Simulation summary

monoclinic ZrO2 (P21/c), Nb on Zr's site next to interstitial H, charge 0 by r2SCAN meta-GGA (remark: such values missed their lab check, which had only other elements) -> initial-state chemical shift of the zirconium 3d binding energy for one atom 2.8 Å from the centre of the defect, referenced to the perfect lattice 0.12 eV, initial-state chemical shift of the zirconium 3d binding energy for one atom 3.2 Å from the centre of the defect, referenced to the perfect lattice -0.02 eV, initial-state chemical shift of the zirconium 3d binding energy for one atom 3.5 Å from the centre of the defect, referenced to the perfect lattice 0.02 eV, initial-state chemical shift of the zirconium 3d binding energy for one atom 3.6 Å from the centre of the defect, referenced to the perfect lattice 0.11 eV, initial-state chemical shift of the zirconium 3d binding energy for one atom 3.7 Å from the centre of the defect, referenced to the perfect lattice 0.00 eV, initial-state chemical shift of the zirconium 3d binding energy for one atom 3.8 Å from the centre of the defect, referenced to the perfect lattice -0.14 eV